DFT results

| crystal | case | method | remark | Et − Ev (+2/+1), 4H-SiC [eV] | Et − Ev (+1/0), 4H-SiC [eV] | Et − Ev (0/-1), 4H-SiC [eV] |
|---|---|---|---|---|---|---|
| Si vacancy near the interface of SiO2 on the polar faces of 4H-SiC (model 4) | 3.8 Å from the SiO2/4H-SiC(000-1) interface (C face, interface 2), on the SiC side, site bonded to 4 C | TASK | one site in one model; the defect moves or rebonds away from this site; the same calculation in HSE06 missed its lab check | 0.98 | 1.90 | 0.92 |